With PET-MAD-S 1.6 (machine-learned potential), we obtain for a Ga-for-Au substitution (Ga_Au) (site 3 of 4) in tetragonal PdAu9Ag2 (No. 123) (1 of 36 replaced) a substitution energy of -0.16 eV. Calculations on Zn substituting for Cu (site 2 of 2) in Cu3SbTe4 (I-42m) (1 in 12) with DFT (r2SCAN) yield a substitution energy of -0.51 eV. With PBEsol+SOC, we obtain for Pb substituting for Bi in rhombohedral Bi (R-3m) (1 in 32) (remark: doubtful: it includes the strain energy of another functional's geometry) a substitution energy of 0.38 eV. With BEEF-vdW, we obtain for a Ga-for-Al substitution (Ga_Al) (site 2 of 3) in orthorhombic FeAl6 (No. 63) (1 of 24 replaced) (remark: doubtful: it includes the strain energy of another functional's geometry) a substitution energy of 0.24 eV. Calculations on a Pd-for-Pt substitution (Pd_Pt) in rhombohedral Hf2V3Pt (No. 166) (1 of 4 replaced) with DFT (r2SCAN) yield a substitution energy of 1.46 eV. Calculations on a Nb-for-Al substitution (Nb_Al) in hexagonal AgAlO2 (No. 194) (1 of 8 replaced) with r2SCAN+D3(BJ) yield a substitution energy of 3.56 eV. With hybrid DFT (HSE06), we obtain for V substituting for Ti (next to 8 Rh and 4 Ti) in Ti3IrRh2 (P4/mmm) (1 in 12) (remark: doubtful: it includes the strain energy of another functional's geometry) a substitution energy of 0.07 eV. Calculations on a Sb-for-Sn substitution (Sb_Sn) (site 1 of 2) in trigonal ZrSnS3Se (No. 156) (1 of 6 replaced) with r2SCAN+D3(BJ) yield a substitution energy of 1.14 eV. Calculations on a Cl-for-Se substitution (Cl_Se) (site 1 of 2) in rhombohedral Pd3CuSe6 (No. 146) (1 of 24 replaced) with DFT (r2SCAN) yield a substitution energy of -0.38 eV. With PET-OMat-S (machine-learned potential), we obtain for a S-for-Te substitution (S_Te) in rhombohedral CsLaTe2 (No. 166) (1 of 14 replaced) a substitution energy of -0.63 eV. Calculations on a Cu-for-Si substitution (Cu_Si) in orthorhombic HfPtSi (No. 62) (1 of 8 replaced) with DFT-PBEsol yield a substitution energy of 1.89 eV. With HSE06+D3(BJ), we obtain for a Sc-for-Zr substitution (Sc_Zr) in triclinic Hf2ZrS4Se2 (No. 1) (1 of 4 replaced) a substitution energy of 0.50 eV.